Simulation summary

Compound  Method  Result
the gas-phase reaction SnCl3(OiPr) → SnCl2(OiPr) + Cl  CCSD(T)//PBE0-D3(BJ)  bond strength as the dissociation enthalpy at T = 298 K 351.0 kJ/mol
loss of a C atom from CCHCHCHCC* to the Al/Sc-terminated Al₃Sc(111) surface, leaving CCHCHCHC* + C*  rev-vdW-DF2  carbon–carbon distance in the transition structure (bond being broken) 2.16 angstrom; ν‡ (magnitude of the imaginary frequency, fixed slab) 308 1/cm; net QTAIM charge on the adsorbate in the transition state -5.09 e; ZPE(TS) − ZPE(reactant state) -0.06 eV